Calculated properties

amorphous InGaZnO4 of low density (5.53 g/cm³), Zn atom (bonded to 4 O; 2.74 Å from the defect) at interstitial H (charge -1; as a hydroxyl; nearest metals Ga at 2.3 Å, Zn at 2.4 Å, Zn at 2.7 Å, Ga at 2.8 Å and In at 2.9 Å); LAK on r²SCAN geometries (remark: such values missed their lab check; a learned potential made the glass; metals trap two of the electrons, and in HSE06 such forms are almost never as stable as charge +1; the sign means little, as η is near 1); ⁶⁷Zn quadrupolar coupling constant C_Q -14.1 MHz